crystal & space group & case & functional & strain energy per atom [meV/atom] & uniaxial stress (+ tensile, − compressive) [GPa] \\
\hline
zinc-blende indium monoantimonide & - & under uniaxial strain of +0.5% in the [111] direction & r2SCAN+rVV10 & 0.194 & 0.355 \\
In$_{6}$P$_{3}$As$_{2}$Sb & P-4m2, #115 & under uniaxial strain of -1.2% in the [110] direction & GFN1-xTB (tight binding) & 0.405 & -0.382 \\